With DD-r2SCAN, we obtain for an interstitial N atom in InGaZnO4 (P2/m) (chemically ordered cations, lowest-energy relaxed structure in each charge state) (remark: the supercell may bias an open shell's anisotropy; not checked against measurements) a formation energy sensitivity to equibiaxial tensile strain in the (001) plane for the defect with charge 0, ∂E_form/∂ε of -29 meV/% and a ∂E_form/∂ε for [100] uniaxial loading with free lateral relaxation, tensile strain positive, charge 0 of -31 meV/%.

With ωB97M-V//ωB97X-D3(BJ), we obtain for the gas-phase reaction CoCp(CO) + Si(OH)(NH2)3 → CoH(OSi(NH2)3)Cp(CO) (second reactant: a molecular model of a silanol on nitride; surface modeled: silicon nitride) (remark: not checked against measurements) a singlet TS enthalpy relative to isolated reactants (T = 298 K) of 97.1 kJ/mol.

With scalar-relativistic r2SCAN, we obtain for the As + Ag system (two neutral atoms in free space) (μ < 0 if Ag is δ−, lowest-energy electronic solution found) a dipole moment at a separation of 0.3 Å of -1.70 D, a dipole moment at a separation of 0.4 Å of -1.67 D, a dipole moment at a separation of 0.45 Å of -1.80 D, a dipole moment at a separation of 0.5 Å of -1.04 D, a dipole moment at a separation of 0.6 Å of -1.54 D and a dipole moment at a separation of 0.7 Å of -1.83 D.

With r2SCAN on HSE06 geometries, we obtain for substitutional Sn on the Al site in alpha-Al2O3 (R-3c) (charge 0, spin 1/2, about C3 symmetry, nucleus: O with 4 Al at 1.86 to 2.01 Å, 3.2 Å from the atom with the most spin, mean of 3 alike) (remark: this charge is never the stable one; in a test radical the isotropic part was over 25% off the all-electron value) a ¹⁷O A_iso of -8.11 MHz and an anisotropic part b of the ¹⁷O hyperfine interaction (A∥ = a_iso + 2b) of -1.19 MHz.

With r2SCAN, we obtain for substitutional Si on the Ta site in Ta2N (P-31m) (remark: not checked against measurements) a dissolution energy of Si with elemental bulk Si and Ta as reference states of 3.14 eV.

Calculations on Br on O's site in monoclinic HfO2 (P21/c) (charge +1, on the O site with 3 Hf at 2.04 to 2.14 Å) with r2SCAN yield a mean QTAIM charge q(O) of 3 atoms 2.9 Å from the centre of the defect of -1.33 e, a net Bader charge of one oxygen atom located 3.0 Å from the center of the defect, for the lower-valued of 2 kinds of site there of -1.36 e, a Bader charge of one O atom 3.0 Å from the defect center (higher value of the 2 types at that distance) of -1.30 e, a net Bader charge of one hafnium atom located 3.1 Å from the centre of the defect of 2.65 e, a net Bader charge of one oxygen atom located 3.2 Å from the centre of the defect of -1.30 e and a net Bader charge of one hafnium atom located 3.3 Å from the centre of the defect of 2.65 e.

Calculations on the bond scission of adsorbed ZnCl2 that gives ZnCl* and Cl* on rhodium (111) with rev-vdW-DF2 (remark: this method missed its lab check) yield an energy barrier for the surface reaction from the adsorbed initial state of 0.12 eV and a transition-state energy relative to the gas-phase reactant of -1.74 eV.

Calculations on the second activated complex formed as H3PO4 acts with H3O⁺ to break the Si–O bond of Si(OH)2F-OSiH3 (a cluster mimicking SiO2) in aqueous solution (3 further explicit waters, etchant at 1 mol/L, its parts already together, associative path; at this point: 2 H transfers) with ωB97M-V/SMD//B3LYP-D4 yield a Wiberg bond order (WBO) of the silicon–oxygen bond to the leaving group of 0.46, a charge of the central Si in Knizia's intrinsic atomic orbital scheme of 1.93 e and a leaving O atom charge (IAO) of -0.92 e.